| compound | symmetry | method | result |
|---|---|---|---|
| Na3In3TeS8 | R-3m | r2SCAN + SOC | spin splitting of the valence band 0.00 meV; spin-splitting coefficient αVB 0.00 eV Å; CB spin splitting 0.00 meV; spin-splitting parameter α of the conduction band 0.00 eV Å |
| Fr2NaLaBr6 | Fm-3m | r2SCAN + SOC | spin splitting of the valence band 0.00 meV; spin-splitting coefficient αVB 0.00 eV Å; CB spin splitting 0.00 meV; spin-splitting parameter α of the conduction band 0.00 eV Å |
| BaCdPF | P4/nmm | r2SCAN + SOC | spin splitting of the valence band 0.00 meV; spin-splitting coefficient αVB 0.00 eV Å; CB spin splitting 0.00 meV; spin-splitting parameter α of the conduction band 0.00 eV Å |
| RbKCaCl4 | I4mm | r2SCAN + SOC | spin splitting of the valence band 0.00 meV; CB spin splitting 0.00 meV |
| PbGaBrCl4 | C2/m | r2SCAN + SOC | spin splitting of the valence band 0.00 meV; spin-splitting coefficient αVB 0.00 eV Å; CB spin splitting 0.00 meV; spin-splitting parameter α of the conduction band 0.00 eV Å |
| K2SeBr2Cl4 | I4/mmm | r2SCAN + SOC | spin splitting of the valence band 0.00 meV; spin-splitting coefficient αVB 0.00 eV Å; CB spin splitting 0.00 meV; spin-splitting parameter α of the conduction band 0.00 eV Å |
| ZnSnP14 | Pnma | r2SCAN + SOC | spin splitting of the valence band 0.00 meV; spin-splitting coefficient αVB 0.00 eV Å; CB spin splitting 0.00 meV; spin-splitting parameter α of the conduction band 0.00 eV Å |
| FeOsTe4 | P2/m | r2SCAN + SOC | spin splitting of the valence band 0.00 meV; spin-splitting coefficient αVB 0.00 eV Å; CB spin splitting 0.00 meV; spin-splitting parameter α of the conduction band 0.00 eV Å |